PBEsol on HSE06 geometries predicts that S replacing O adjacent to Si replacing Hf in baddeleyite-type hafnium oxide (charge state +1, total spin 1/2, O site with CN = 4 (avg. O–Hf 2.20 Å), point group ≈ C1) (remark: this charge is never the stable one) has a total hafnium spin population of 0.05 electrons, a total oxygen spin population of 0.51 electrons, a total sulfur spin population of 0.45 electrons and a total silicon spin population of 0.00 electrons.